Simulation summary

r²SCAN+rVV10//rev-vdW-DF2 predicts that the reaction Ni(CH3CH(CH2)CH3)Cl* + H* → NiCl* + CH3CH(CH3)CH3* on Al-terminated Ni2Al3(10-11) (remark: the same calculation in rev-vdW-DF2 missed its lab check; the path may rise further; only an estimate, as no saddle converged) has an activation energy E$_{a}$ (reference: reactants adsorbed separately) of 1.04 eV. ωB97M-V//ωB97X-D3(BJ) predicts that the gas-phase ligand exchange GaF3 + Si(CH3)3(N(CH3)2) → Ga(N(CH3)2)F2 + SiF(CH3)3 has an Eckart-barrier tunneling enhancement factor at the highest saddle point at 100 °C of 1, an Eckart-barrier tunneling enhancement factor at the highest saddle point at 200 °C of 1, an Eckart-barrier tunneling enhancement factor at the highest saddle point at 300 °C of 1 and an Eckart-barrier tunneling enhancement factor at the highest saddle point at 400 °C of 1. RPBE predicts that one adsorbed B atom on an Ni(111) substrate has a nearest-neighbor Ni distance at the lowest-energy site of 1.87 Å, an elevation above the unadsorbed surface's outermost atom at the energetically lowest site of 1.13 Å, a Bader charge at the most stable site of 0.03 e, an absolute value of the Hirshfeld-projected spin moment on the adatom, most stable site of 0.03 μB and a ΔE$_{hcp}$-fcc of -0.089 eV. PBEsol with a finer k-mesh on r²SCAN+rVV10 geometries gives tetragonal (P4mm) PbZr$_{0.5}$Ti$_{0.5}$O$_{3}$(001) sandwiched between short-circuited Cu(001) electrodes (16 cation planes thick, ending in (Zr,Ti)O2 below and PbO above, ordered alloy, fcc Cu strained to fit the film, single domain, at the bottom electrode) (remark: the same calculation in r2SCAN+rVV10 missed its lab check; an interface reacted; a band edge may be pinned at the Fermi level; includes any change in the interface's bonding) a change in electron Schottky barrier height on polarization reversal (P away from minus toward the electrode) of 1.01 eV. HSE06-D3(BJ) on r²SCAN+rVV10 geometries predicts that a bilayer of GaSe-type GaInSe2 (Se-Ga-In-Se from the bottom) in AbbA BaaB stacking (anion positions in capital letters, lowest atomic plane first) (remark: not checked against measurements) has a potential step (top vacuum minus bottom vacuum) of -496.9 mV. r²SCAN gives an In atom (bonded to 6 O; 3.34 Å from the defect) at an O vacancy with one H 3.4 Å away (charge -1; as H on metal; the missing O was bonded to 3 In and 1 Zn; the metals nearest to the vacant site are In at 1.7 Å, Zn at 2.0 Å, Zn at 2.2 Å, Zn at 2.7 Å and Zn at 3.0 Å) in amorphous In-Zn oxide (In:Zn = 1:3) (remark: such values missed their lab check, which had only other elements; a learned potential made the glass; it may ionize in a larger cell; metals trap two of the electrons, and in HSE06 such forms are almost never as stable as charge +1) a ¹¹⁵In NQCC (C_Q) of 143 MHz and an asymmetry η$_{Q}$ of the quadrupole coupling tensor of 0.85. r²SCAN predicts that an extra Au atom in amorphous Al2O3 (charge +2, mean over cells' lowest sites) (remark: a learned potential made the glass) has a q$_{Bader}$(Au) of 0.80 e and a net magnetic moment (spin) of 1 μB. binary-encounter-Bethe (BEB) theory on G0W0 levels//ωB97X-D3(BJ) gives gaseous MoMeF5 (name: pentafluoro(methyl)molybdenum) (remark: not checked against measurements) a σ$_{ion}$ (total, electron impact, 200 eV) of 11.7 Å², a σ$_{ion}$ (total, electron impact, 500 eV) of 7.62 Å² and a σ$_{ion}$ (total, electron impact, 1000 eV) of 4.82 Å².